Computed values

crystal & symmetry & system & method & result \\
\hline
RbTlPtI6 & F-43m & - & PBEsol & density 6.237 g/cm³; mean distance to the nearest neighbour 2.934 Å; lattice constant a 10.99 Å; mean distance from the Tl site to its 12 nearest neighbours 3.886 Å \\
Ni2AgIn3 & Cmmm & - & PET-OMat-S (machine-learned potential) & lowest optical phonon at the zone centre (negative if imaginary) 61.22 cm⁻¹ \\
Mo₃W₂ & C2/m, #12 & +0.75% uniaxial strain along [100] & EAM (force field) & volume 15.9 Å³ per atom \\
MoNbO₄ & - & two-dimensional (2D) nanosheet, +1.2% biaxial strain in its plane & PBE & density of states within about 0.2 eV of the Fermi level 0.324 states/eV per atom; energy relative to the unstrained cell 6.326 meV/atom; mean in-plane stress, positive in tension 3.366 N/m \\